Simulation summary

monoclinic CuSi15B8P8 [C2] by DFT (r2SCAN) -> net magnetization 0.0 μB per atom
PtS [R-3m] by r2SCAN+rVV10 -> net magnetization 0.0 μB per atom